Q: What does HSE06 ΔSCF on r²SCAN+rVV10 geometries give for a surface O atom (bonded to H and Hf, and to Mg of the adsorbate; accepting an H bond from O; 0.2 Å above the adsorbate-free surface's top heavy atom) beside intact adsorbed MgCp2 on hydroxylated m-HfO$_2$($\bar{1}$11) with terminal and bridging OH coverages of 2.3 and 2.3 nm⁻² (adsorption density 0.76 nm⁻²) (remark: its lab check passed, but had no case like this; partly dissociated, with a bond stretched by over 18%)?
A: The O 1s BE (vs. E$_{vac}$ of the adsorbate-free surface, one-point calibration to experiment) is 536.67 eV and the O 1s relative binding energy (substrate line set to zero) is 1.47 eV.

Q: What does RPBE ΔSCF on r²SCAN+rVV10 geometries give for an O atom (bonded to N, and to 2 Mo of the surface) of intact adsorbed NO on clean Mo(110) surface (adsorption density 0.89 nm⁻²)?
A: The O 1s binding energy (referenced to the Fermi level, calibrated to one measured line) is 531.38 eV.

Task: estimate the r²SCAN ΔSCF on r²SCAN+rVV10 geometries result for an O atom (in a molecule with no bond to the surface; bonded to C and Hf) of intact adsorbed Hf(MeCp)2Me(OMe) on amorphous SiO2 with 4.1 Si-CH3 per nm² (coverage 0.69 per nm²) (remark: its lab check passed, but had no case like this; one small patch, and a learned potential made the glass).
Answer: O 1s BE (vs. E$_{vac}$ of the adsorbate-free surface, one-point calibration to experiment) 535.65 eV, O 1s relative binding energy (substrate line set to zero) -1.68 eV, O 1s initial-state shift vs. the substrate line -1.14 eV and relaxation contribution to the O 1s chemical shift with respect to the substrate peak -0.54 eV

Q: What does r²SCAN ΔSCF on r²SCAN+rVV10 geometries give for an O atom (in C8H11O2Si; bonded to C and Si; one of 2 alike) of the adsorbed product of the step N-H* + SiPh(OMe)3 → N-SiPh(OMe)2* + MeOH on β-Si$_3$N$_4$(0001) surface with 6.0 NH$_2$ and 6.0 NH groups per nm² (adsorption density 0.67 nm⁻²) (remark: its lab check passed, but had no case like this; the product may have lower forms)?
A: The O 1s BE (vs. E$_{vac}$ of the adsorbate-free surface, one-point calibration to experiment) is 536.45 eV.

Q: What does r²SCAN ΔSCF give for the mean line of the regular O atoms 3 to 5.5 Å from the metal in the monoclinic HfO2(001) in a stack of HfO$_2$ (monoclinic, (001) orientation) between TiN(111) electrode layers (remark: one small model of the interface; the oxide's binding energies are probably too high)?
A: The O 1s binding energy relative to the Fermi level, calibrated to one measured line is 531.49 eV.

Task: estimate the PBEsol ΔSCF on r²SCAN+rVV10 geometries result for an O atom (bonded to H and C, and to Si of the surface; donating an H bond to O) of intact adsorbed acetylacetone (enol) on bare Pnma-NiSi(010) (shortest cell edge along b) (adsorption density 0.89 nm⁻²) (remark: its lab check passed, but had no case like this; the thin slab distorts; the surface is metastable, as it has a lower form).
Answer: O 1s binding energy (referenced to the Fermi level, calibrated to one measured line) 533.39 eV

Task: estimate the PBEsol ΔSCF on r²SCAN+rVV10 geometries result for a surface O atom (bonded to Zn and Ga, and to C of the adsorbate; 0.4 Å below the adsorbate-free surface's top heavy atom) beside intact adsorbed hexafluoroacetylacetone (enol) on amorphous InGaZnO4 with 6.9 OH per nm² (coverage 0.86 per nm²) (remark: its lab check passed, but had no case like this; one small patch, and a learned potential made the glass; the surface is metastable, as it has a lower form; at best metastable, as a reacted form is lower; a bond of the surface opens).
Answer: O 1s BE (vs. E$_{vac}$ of the adsorbate-free surface, one-point calibration to experiment) 536.65 eV and O 1s relative binding energy (substrate line set to zero) 2.01 eV

Q: What does RPBE ΔSCF on r²SCAN+rVV10 geometries give for an O atom (bonded to C and Al, and to Al of the surface) of intact adsorbed AlMe2(OiPr) on bare NiAl(110) (coverage 1.08 per nm²) (remark: its lab check passed, but had no case like this)?
A: The O 1s binding energy (referenced to the Fermi level, calibrated to one measured line) is 531.51 eV.